Calculated properties

| Formula | Space group | System | Method | Remark | Result |
|---|---|---|---|---|---|
| GaZn2Si | Fm-3m, no. 225 | - | DFT (r2SCAN) | doubtful: the k-mesh, or the interpolation on it, may be too coarse | density of states within about 0.2 eV of the Fermi level 0.405 states/eV per atom; mean Fermi velocity 11.39 10⁵ m/s |
| Ge3SiO8 | C2, no. 5 | +2% biaxial strain in (001), no Poisson relaxation | DFT-PBEsol | - | hole mass (harmonic mean over directions) 2.828 m_e; energy relative to the unstrained cell 1.274 meV/atom; mean in-plane stress, positive in tension 0.922 GPa |
| CeBaNaSbO6 | F-43m, no. 216 | - | DFT-PBEsol | doubtful | hole mass (harmonic mean over directions) 1.758 m_e |
| SnAl2SrO6 | R32, no. 155 | - | MS2 | - | theoretical band gap 0.91 eV |
| 1T-ZrSe2 | - | - | DFT (LDA) | doubtful: it includes the strain energy of another functional's geometry | energy relative to the P21/c structure -47.22 meV/atom |
| WMoS4 | C2/m, no. 12 | (100) plane strained biaxially by -0.5% | GFN1-xTB (tight binding) | doubtful | electron effective mass 1.16 electron masses |
| ReMoTe4 | - | sheet, uniaxially strained by +2.4% along a shortest lattice vector | DFT (r2SCAN) | - | density of states within about 0.2 eV of the Fermi level 0.367 states/eV per atom |
| RuMoN2 | P3m1, no. 156 | - | DFT-PBEsol | - | volume 9.9 Å³ per atom |